Computed values

Crystal & Symmetry & Functional & Result & experimental value \\
\hline
ferroelectric lithium tantalate & #161 & PBE & lowest optical phonon at the zone centre (negative if imaginary) 135.9 cm⁻¹; mean electronic relative permittivity 5.075; long-wavelength refractive index (mean over directions) 2.253; birefringence (extraordinary less ordinary index) 0.022 & electronic permittivity = 4.497 (single crystal, in the basal plane, 300 K, polarized infrared reflectivity), refractive index = 2.175 (single crystal, at 589 nm), size of the birefringence = 0.006 (single crystal, at 589 nm) \\
rhombohedral ordered Cd$_{0.2}$Hg$_{0.8}$S & #160 & SevenNet-0 (machine-learned potential) & formation energy -0.23 eV/atom & - \\